{"compound": "Pd on Ta's site in amorphous Ta50Si20N30", "system": "mean over sites", "method": "RPBE on r2SCAN geometries", "remark": "not checked against measurements; a learned potential made the glass", "substitution energy relative to bulk Pd and bulk Ta [eV]": 0.90}
{"compound": "step in which adsorbed MoO2Br2 and adsorbed H react to give adsorbed MoO2Br and adsorbed HBr on Mo(110)", "method": "RPBE//rev-vdW-DF2", "remark": "only an estimate, as no saddle converged; the top lies below the separated reactants or products", "reaction barrier referenced to the separately adsorbed reactants [eV]": 2.07}
{"compound": "H-terminated Si(110) (one H per surface Si atom)", "system": "band of the bend of SiH bonded to three Si (10 modes per cell) at the reacting site before the step Si-H* + MoO2Cl2 → Si-MoO2Cl* + HCl, cell covering 1.3 square nanometres", "method": "rev-vdW-DF2", "remark": "not checked against measurements", "IR band intensity per simulation cell (electric field along the surface normal) [km/mol]": 6.0}
{"compound": "H atom transfer from adsorbed C2H5 to the Si-terminated CoSi2(111) surface, leaving C2H4*", "method": "r2SCAN+rVV10//rev-vdW-DF2", "remark": "not checked against measurements", "ΔEr (each adsorbed species calculated separately) [eV]": 0.30}
{"compound": "a-SiO2 slab with 4.1 surface OH per nm²", "system": "reaction Ru(tmm)(CO)3 → Ru(tmm)(CO)2* + CO (Ru(tmm)(CO)3 = tricarbonyl(trimethylenemethane)ruthenium) at a full inhibitor layer of butylphosphonic acid (bound by BuPO3H2 + OH* → PC4H10O3* + H2O; 3.4 per nm²), cell footprint 1.45 nm²", "method": "ωB97M-V//r2SCAN+rVV10", "remark": "not checked against measurements; from a constrained structure, not a true saddle; one patch of a glass that a learned potential made; the slab has a lower form", "transition-state energy relative to the separated reactants [eV]": 2.62, "ETS − EIS, with the adsorbed state as initial state (IS) [eV]": 3.45, "shift of the transition-state energy by the inhibitor, inhibited less uninhibited surface, each at its best site [eV]": 1.78}
{"compound": "gaseous MoCl(OH)⁺", "system": "quartet, cation of: chloro(hydroxo)molybdenum", "method": "ωB97X-D3(BJ)", "Hirshfeld charge on Mo [e]": 0.99, "Hirshfeld charge on Cl [e]": -0.01, "total Hirshfeld charge on the hydroxido ligand [e]": 0.02, "Hirshfeld ρs(Mo)": 2.90, "Hirshfeld ρs(Cl)": 0.07, "Hirshfeld ρs(OH ligand)": 0.03}
{"compound": "amorphous indium gallium zinc oxide with an atomic ratio of In:Ga:Zn = 5:1:6", "system": "interstitial H (charge 0; as H on metal; nearest metals Zn at 1.6 Å, Zn at 1.8 Å, Zn at 2.4 Å, Zn at 3.2 Å and Zn at 3.3 Å)", "method": "LAK on r2SCAN geometries", "remark": "not checked against measurements; a learned potential made the glass; the structure isn't a minimum in HSE06; this form is never the stable one in HSE06", "RMS field spread σB of the whole In, Ga and H EPR hyperfine pattern about its center of gravity [mT]": 8.3, "rms width of the whole ESR spectrum from In, Ga and H hyperfine coupling with the dominant nucleus omitted [mT]": 6.4, "spin delocalization (participation ratio, fraction of the ~160-atom cell)": 0.054}
{"compound": "B segregated at the Σ5 (310)[001] symmetric tilt grain boundary in fcc Rh", "system": "Γ = 1/0.91 atoms/nm²", "method": "RPBE", "remark": "only its sign in r2SCAN was checked against measurements", "ΔW_sep per solute atom (Rice-Wang), as-cleaved solute site, negative for embrittlement [eV]": 0.08}
{"compound": "gaseous PCl2(SMe)", "system": "name: dichloro(methanethiolato)phosphine", "method": "binary-encounter-Bethe (BEB) theory on Hartree-Fock orbitals with an ωB97M-V threshold", "remark": "not checked against measurements", "maximum total electron-impact ionization cross section [Å²]": 15.7, "electron kinetic energy at the ionisation cross-section peak (E_peak) [eV]": 68}
{"compound": "carbon-doped oxide (SiCOH) with one CH3 per Si (amorphous Si22C22O33H66 model)", "system": "reaction Si-CH3 + HF → Si-F + CH4 of one molecule with one Si-CH3 bond, one bond chosen as representative, 1.84 Å long, coordination 3 O + 1 C at the attacked Si and 3 H + 1 Si at the leaving C, angles to the bond at that C 110°, 111°, 113°", "method": "r2SCAN+rVV10", "remark": "this method missed its lab check on reaction energies; the glass is a bond-switching model", "ΔGr (byproduct removed to the gas phase, T = 25 °C, pi = 1 bar for every gas) [eV]": -1.53, "ΔGr (byproduct removed to the gas phase, T = 400 °C, pi = 1 bar for every gas) [eV]": -1.49, "ΔGr (byproduct removed to the gas phase, T = 900 °C, pi = 1 bar for every gas) [eV]": -1.40}
{"compound": "5-fold site of α-AlF3(01-12)", "system": "ligand transfer F* + Si(CH3)4 → CH3* + SiF(CH3)3, which hands CH3 to a top Al atom (originally bonded to 5 F), simulation cell with a 1.92 nm² cross-section parallel to the surface", "method": "r2SCAN+rVV10", "transition-state Bader charge of the reacting F atom [e]": -0.90, "transition-state Bader charge of the reacting Si atom [e]": 2.89, "transition-state Bader charge of the reacting C atom [e]": -0.61}
{"compound": "the reaction TaI2* → TaI* + I* on Al-terminated Al3Ta(110)", "method": "harmonic transition-state theory on rev-vdW-DF2", "remark": "this method missed its lab check on barriers", "log10 of the forward rate constant in s⁻¹ at 200 °C": 4.9, "log10 of the forward rate constant in s⁻¹ at 300 °C": 6.2, "log10 of the forward rate constant in s⁻¹ at 400 °C": 7.1, "log₁₀(k_−1/s⁻¹), reverse step, per site with θ = 1 for each reacting adsorbate, T = 300 °C": 10.7}
{"compound": "SiI4 on Si-terminated TaSi2(10-12)", "method": "r2SCAN+rVV10//rev-vdW-DF2", "remark": "the same calculation in rev-vdW-DF2 missed its lab check; some starts fell apart, so it may be short-lived", "binding energy to the surface (negative if bound) [eV]": -0.75, "E_form (ref. HI(g), SiH4(g), H2(g)) [eV]": -3.51}
{"compound": "GaN", "system": "Tc-for-Ga substitution, in its lowest form at each charge", "method": "HSE06", "remark": "not checked against measurements", "thermodynamic transition level ε(+2/+1) relative to the valence band maximum at a hydrostatic volumetric strain of -1.5% [eV]": 1.472, "thermodynamic transition level ε(+2/+1) relative to the valence band maximum at a hydrostatic volumetric strain of +1.5% [eV]": 1.515, "Fermi level above EV at which the stable charge state changes between +2 and +1, with -2% biaxial strain in the (001) plane [eV]": 1.403, "Fermi level above EV at which the stable charge state changes between +2 and +1, with +2% biaxial strain in the (001) plane [eV]": 1.451, "thermodynamic transition level (+2/+1) relative to the valence band maximum, uniaxial stress along [100] giving -1% strain, energetically preferred orientation [eV]": 1.432, "thermodynamic transition level (+2/+1) relative to the valence band maximum, uniaxial stress along [100] giving +1% strain, energetically preferred orientation [eV]": 1.465}
{"compound": "the hcp Ru(0001) / 6 atomic planes of Ta-terminated anti-CdI2-type Ta2N(0001) / hcp Ru(0001) junction", "system": "listed from the bottom up, matched at 9:7:9 surface cells, strained by up to 0.2%, each crystal's close-packed rows turned from the last one's by 19° then 19°", "method": "r2SCAN + Landauer transport", "remark": "this method missed its lab check on sharp joins of pure metals; an idealized interface", "specific resistance (resistance × area) [fΩ m²]": 1.45, "average probability of electron reflection [%]": 71.2, "Landauer G/A [×10¹⁵ S/m²]": 0.4891}
{"compound": "wurtzite AlN with Ca on 4.17% of the cation sites and Zr on 4.17% of the cation sites", "system": "stress-free, one quasi-random Al44Ca2Zr2N48 cell", "method": "r2SCAN", "remark": "the same calculation in r2SCAN+rVV10 missed its lab check", "kt² [%]": 8.6}
{"compound": "Si-terminated C54 TiSi2(010) with one adsorbed Cl atom per cell", "system": "cut with its top layer 0.72 Å above the next (Ti) layer, 163 Å² surface cell, with a the shortest axis and c the longest", "method": "PBEsol + Boltzmann transport", "remark": "the same calculation in r2SCAN missed its lab check on pure metals; the bare face reconstructs in this cell", "surface diffuseness 1 − p (0 = fully specular)": 0.499, "Δρ·d per surface, thick-film limit, averaged over current directions [μΩ cm nm]": 9.67, "surface-scattering contribution to the resistivity–thickness product per surface, thick-film limit, current along [100] [μΩ cm nm]": 6.74, "surface-scattering contribution to the resistivity–thickness product per surface, thick-film limit, current along [001] [μΩ cm nm]": 12.73, "diffuse scattering cross section per defect [Å²]": 12.5, "added resistivity × thickness versus the clean surface, scaled to one defect per nm² [μΩ cm nm]": 2.43}
{"compound": "the aqueous cleavage of the Ti-O bond of Ti(OH)3-OTi(OH)3 (a cluster model of TiO2) by water", "system": "3 further explicit waters, in pure water, hydrolysis", "method": "ωB97M-V/SMD//B3LYP-D4", "remark": "this method missed its lab check; includes the metal's uptake of water; the metal may hold too few waters; forms with a further bridge, which can be much lower, were left out", "electronic complexation energy (reactant complex minus separated reactants) [kJ/mol]": -62.1, "relative electronic energy of the Ti–O cleavage transition state (separated reactants as zero) [kJ/mol]": -11.7, "electronic energy of the exit-channel complex relative to the separated-reactant asymptote [kJ/mol]": -26.0}
{"compound": "(Mg, Ti) co-doped layered hexagonal AlN with 8.33% Mg and 8.33% Ti on the cation sites, layers held flat", "system": "wz (0001) in-plane lattice, ε∥ = 0%, 1 SQS, Al40Mg4Ti4N48", "method": "r2SCAN+rVV10", "volume per cation [Å3]": 18.88, "lattice constant ratio (c/a)": 1.399, "mean in-plane stress (tensile positive) [GPa]": -31.1}
{"compound": "Pca21-phase HfO2 containing Ce on 12.5% of the cation sites, the dopants grouped on adjacent sites", "system": "stress-free Hf28Ce4O64 supercell, uniform polarization switching with interchange of the polar and nonpolar layers", "method": "HSE06 on r2SCAN+rVV10 geometries", "remark": "another path to the same state is lower", "calculated band gap (at the transition state) [eV]": 4.08}
{"compound": "pair of neutral K and In atoms in vacuum", "system": "lowest unrestricted SCF solution located", "method": "scalar-relativistic r2SCAN", "number of excess majority-spin electrons at a distance of 2 Å": 2, "number of excess majority-spin electrons at a distance of 2.2 Å": 2, "number of excess majority-spin electrons at a distance of 2.4 Å": 2, "number of excess majority-spin electrons at a distance of 2.6 Å": 2, "number of excess majority-spin electrons at a distance of 2.8 Å": 2, "number of excess majority-spin electrons at a distance of 3 Å": 2}
{"compound": "*SiCH3 → *CH3 + *Si over Ir(111)", "method": "rev-vdW-DF2", "remark": "not checked against measurements", "ΔEr (each adsorbed species calculated separately) [eV]": 0.75}
{"compound": "amorphous TiO2 with 4.1 OH per nm²", "system": "reaction O-H* + Ru(tmm)(CO)3 → O-Ru(CO)3(tmm·H)* (Ru(tmm)(CO)3 = tricarbonyl(trimethylenemethane)ruthenium) at a full inhibitor layer of bis(dimethylamino)dimethylsilane (bound by SiMe2(NMe2)2 + H* → SiC4H12N* + C2H7N; 2.0 per nm²), 1.46 nm² cell", "method": "r2SCAN+rVV10", "remark": "an unconfirmed saddle; one patch of a glass that a learned potential made", "transition-state H–C distance (reacting atoms) [Å]": 1.31, "transition-state Ru–O distance (reacting atoms) [Å]": 3.15, "transition-state O–H distance (reacting atoms) [Å]": 1.47, "transition-state Ru–C distance (reacting atoms) [Å]": 2.39}
{"compound": "SiH3-covered Si-terminated NbSi2(10-12)", "system": "1.53 nm² of surface per periodic cell", "method": "rev-vdW-DF2", "remark": "not checked against measurements; at best metastable in rev-vdW-DF2", "average formation energy per adsorbate at a coverage of 9.8 nm⁻², relative to gas-phase SiH4 and H2 [eV]": -0.13}
{"compound": "reaction Ru(tmm)(CO)3* → Ru(CH2C(CH)CH2)(CO)3* + H* on Ru(0001) precovered with 7.5 H per nm²", "system": "1.59 nm² cell, tmm: trimethylenemethane", "method": "harmonic transition-state theory on RPBE//rev-vdW-DF2", "remark": "may be too fast, as any rise to the separated fragments isn't counted", "base-10 logarithm of the reaction probability per incident gas molecule at 300 °C, if not blocked by the layer": -0.4}
{"compound": "pair of neutral V and Ru atoms in vacuum", "system": "lowest electronic state obtained, classical binary collision, repulsive part of the potential only, energy in the centre-of-mass frame", "method": "scalar-relativistic CCSD(T)", "remark": "not checked against measurements; a point of its curve is missing; less sure, as one determinant describes the pair poorly", "MTCS at 100 eV [Å²]": 3.54, "MTCS at 300 eV [Å²]": 2.33, "MTCS at 1000 eV [Å²]": 1.35, "MTCS at 3000 eV [Å²]": 0.697}
{"compound": "amorphous-phase Y2Si2O7", "system": "reaction Si-O + H2O → Si-OH + H-O of one molecule with one Si-O bond, at one 1.7 Å bond picked for a low product, with the attacked Si bonded to 4 O, and the leaving O to 2 Si and 1 Y at angles of 128° and 139° to the bond, at the transition state", "method": "r2SCAN+rVV10", "remark": "a learned potential made the glass; other bonds change too; the highest of 3 saddles; the H passes by way of another atom", "QTAIM charge of the attacked Si center [e]": 3.20, "Bader charge on the leaving O atom [e]": -1.56, "net Bader charge on the reacting molecule's O [e]": -1.45, "AIM charge on the hydrogen atom being transferred [e]": 0.64}
{"compound": "zinc-blende InP", "space_group": "F-43m, no. 216", "system": "P vacancy neighboring the In vacancy (VP–VIn), charge +1, spin 1/2, about Cs symmetry, nucleus: P with 3 In at 2.55 to 2.56 Å, with the most spin", "method": "PBEsol on HSE06 geometries", "N↑ − N↓ in the atom's Voronoi cell [electrons]": 0.550}
{"compound": "the gas-phase dissociation Ru(CO)(PF3) → Ru(CO) + PF3", "method": "PBE0-D3(BJ)//ωB97X-D3(BJ)", "remark": "not checked against measurements; a ground state's spin is unsure", "bond strength (BDE, 0 K) [eV]": 1.67}
{"compound": "the gas-phase dissociation AlH(NEtMe) → Al(NEtMe) + H", "method": "PBE0-D3(BJ)//ωB97X-D3(BJ)", "remark": "not checked against measurements", "bond strength (BDE, 0 K) [eV]": 1.79}
{"compound": "the aqueous oxidation of the Si-H bond of Si(OSiH3)(SiH3)(OH)-H (a cluster model of silicon with oxygen) by HO2⁻", "system": "3 further explicit waters, etchant at 1 mol/L, multistep oxidation", "method": "PBE0-D3(BJ)/SMD//B3LYP-D4", "remark": "this method missed its lab check", "Gibbs free energy of the reactant complex relative to the separated reactants at 25 °C [kJ/mol]": -19.3, "first transition-state free energy referenced to the reactants at infinite separation (silicon–oxygen bond formation, 25 °C) [kJ/mol]": 24.0, "free energy of the adduct intermediate relative to the isolated reactants at 25 °C [kJ/mol]": -0.2, "Gibbs free energy of TS2 (H–O bond formation, Si–H and O–O bond cleavage) relative to the separated reactants at 25 °C [kJ/mol]": 27.3, "Gibbs free energy of the product complex relative to the separated reactants at 25 °C [kJ/mol]": -460.2}
{"compound": "coherent Ti/MgO(100) film-substrate system, with Ti strained to the bare substrate", "method": "PBEsol", "remark": "the same calculation in r2SCAN+rVV10 missed its lab check on wetting", "differential formation energy per atom of monolayer 1, unstrained bulk metal reference (wetting if negative) [eV]": 1.41, "energy change per atom on transferring metal from its unstrained bulk to monolayer 2 [eV]": -0.45, "energy change per atom on transferring metal from its unstrained bulk to monolayer 3 [eV]": 0.04, "γ(1 ML/substrate) − γ(bare substrate), with μ_metal = E_bulk [J/m²]": 2.57, "energy released per atom on forming the first monolayer from free gas-phase atoms (positive if exothermic) [eV]": 4.41}